DFT results

- Si(111), with one H on each top Si atom, reaction Si-H* + ZrCl4 → Si-ZrCl3* + HCl (ligand exchange on a hydrogen-ended surface), 1.15 nm² cell: rev-vdW-DF2//r²SCAN+rVV10 (remark: not checked against measurements) reaction barrier with respect to the adsorbed initial state 1.91 eV, transition-state energy relative to the separated reactants 1.51 eV, back-reaction barrier from the surface-bound products 0.32 eV, overall Ea (max. rise from any state to a later state, incl. desorption) 1.91 eV
- amorphous SiO₂ with a surface OH density of 4.1 nm⁻², etch step (*O)2Si(OH)2 + H2O(g) + H2O(g) → (*O)Si(OH)3 + *OH + H2O(g) (H2O breaking the Si-O back bond, with a second H2O as the proton's relay; once the site has reacted with 1 H2O), at the Si that starts bonded to O at 1.62, O at 1.63, O at 1.63 and O at 1.64 Å, whose 1.63 Å bond breaks, 1.45 nm² cell: HSE06-D3(BJ)//r²SCAN+rVV10 with a ωB97M-V cluster correction (remark: r2SCAN+rVV10 missed its lab check on barriers; a higher saddle may lie on the way; one patch of a glass that a learned potential made; one site of one small amorphous model; the surface is metastable, as it has a lower form) activation energy Ea with respect to the adsorbed reactant state 1.31 eV, transition-state energy relative to the separated reactants 0.01 eV, energy barrier for the back reaction from the adsorbed product complex 0.91 eV